With GAM, we obtain for Cs₂PoI₆(111) surface in Fm3̄m, cubic (film thickness 20.3 Å) a surface energy of 0.06 J/m2.

With r²SCAN+rVV10, we obtain for YAg₂In(110) surface in Fm3̄m, cubic (film thickness 4.9 Å) a surface energy of 1.24 J/m2.

With DFT-r2SCAN, we obtain for Ti₂AgAl₃(010) surface in Cmmm, orthorhombic (film thickness 6.2 Å) a surface energy of 2.00 J/m2.

With MACE-MPA-0 (machine-learned potential), we obtain for the (10-10) surface of BaMgAu in P-62m (14.0 Å film) a surface energy of 0.41 J/m2.